Calculated properties

Task: estimate the r2SCAN+rVV10 result for wurtzite GaN with Be on 8.33% of the cation sites and Ti on 8.33% of the cation sites (stress-free, one quasi-random Ga40Be4Ti4N48 cell, single domain) (remark: not checked against measurements).
Answer: stiffness coefficient C11 348 GPa, stiffness coefficient C12 136 GPa, stiffness coefficient C13 105 GPa, stiffness coefficient C33 369 GPa and stiffness coefficient C44 92 GPa

Task: estimate the r²SCAN result for wurtzite AlN with Ga on 12.5% of the cation sites and Gd on 12.5% of the cation sites (stress-free, one quasi-random Al36Ga6Gd6N48 cell, single domain) (remark: not checked against measurements).
Answer: stiffness coefficient C11 321 GPa, stiffness coefficient C12 131 GPa, stiffness coefficient C13 113 GPa, stiffness coefficient C33 312 GPa and stiffness coefficient C44 93 GPa